Simulation summary

| Crystal | Space group | System | Theory | Result |
|---|---|---|---|---|
| Ru | P6_3/mmc, no. 194 | B-O interstitial pair, 96-site supercell, 1.55 Å apart, sharing 3 host neighbours, B beside 6 Ru, O beside 4 Ru | r2SCAN | change in the relaxation volume on pairing -0.5 Å³; largest displacement of a host atom 0.44 Å; Bader charge of B 0.36 e; shortest B-Ru distance 2.03 Å; Bader charge of O -1.19 e; shortest O-Ru distance 1.93 Å |
| Rh | Fm-3m, no. 225 | Ti_Rh-N_i pair, 108-site supercell, 4.26 Å apart, sharing 1 host neighbour, N beside 6 Rh | r2SCAN | change in the relaxation volume on pairing -0.3 Å³; largest displacement of a host atom 0.12 Å; Bader charge of Ti 1.53 e; shortest Ti-Rh distance 2.62 Å; displacement of Ti off the lattice site 0.01 Å; Bader charge of N -0.88 e |
| Ni1 Si1 | Pnma, no. 62 | pair formed by an off-center O_Ni substitutional defect and an interstitial H atom, MnP type structure, 96-site supercell, 2.32 Å apart, sharing no host neighbours, H beside 1 Ni and 1 Si, O beside 3 Si | r2SCAN | change in the relaxation volume on pairing -0.8 Å³; largest displacement of a host atom 0.30 Å; Bader charge of H -0.41 e; shortest H-Ni distance 1.57 Å; Bader charge of O -1.73 e; shortest O-Si distance 1.74 Å |